First-principles data

When a surface Ge atom (bonded to 3 Ge, and to Cl of the adsorbate; 0.5 Å below the adsorbate-free surface's top heavy atom) beside the adsorbed product of the step SiCl3* → SiCl2* + Cl* (earlier: Si2Cl6 dissociates at its bond to SiCl3; SiCl3 = trichlorosilyl) on bare Ge(100), with buckled dimers (p(2×2)) (coverage 0.78 per nm²) is calculated with r2SCAN ΔSCF on r2SCAN+rVV10 geometries (remark: its lab check passed, but had no case like this; a 3p hole stands in for the 3d one; the product may have lower forms), the EB(Ge 3d5/2) (adsorbate-free surface E_vac = 0, calibrated to one experimental line) is 34.28 eV, the Ge 3d5/2 core-level shift with respect to the substrate line is 0.48 eV, the initial-state term of ΔEB(Ge 3d5/2) relative to the substrate line is 0.29 eV and the final-state component of the Ge 3d5/2 CLS (referenced to the substrate line) is 0.19 eV.
When a surface Ge atom (bonded to 2 H and 2 Si; 0.1 Å above the adsorbate-free surface's top heavy atom) beside intact adsorbed NH on Si0.5Ge0.5(100)-(2×1), with one H on each dimer atom (coverage 0.82 per nm²) is calculated with PBEsol ΔSCF on r2SCAN+rVV10 geometries (remark: one random arrangement of the alloy; a 3p hole stands in for the 3d one; at best metastable, as a reacted form is lower; a bond of the surface opens), the EB(Ge 3d5/2) (adsorbate-free surface E_vac = 0, calibrated to one experimental line) is 34.08 eV and the Ge 3d5/2 core-level shift with respect to the substrate line is 0.39 eV.
We ran r2SCAN ΔSCF on r2SCAN+rVV10 geometries on a Ge atom (in C10H28GeO2SbSi2; bonded to 2 O and Sb, and to O of the surface) of the adsorbed product of the step O-Ge(OEt)3* + Sb(SiMe3)3 → O-Ge(OEt)2(Sb(SiMe3)2)* + SiMe3(OEt) (earlier: Ge(OEt)4 binds at O-H and loses OEt as EtOH) on α-cristobalite SiO2(101) with 4.9 single silanols per nm² (coverage 0.61 per nm²) (remark: its lab check passed, but had no case like this; a 3p hole stands in for the 3d one; the product may have lower forms; less sure, as electrons probably drifted into a level that the hole pulls down) and found that its EB(Ge 3d5/2) (adsorbate-free surface E_vac = 0, calibrated to one experimental line) is 36.94 eV.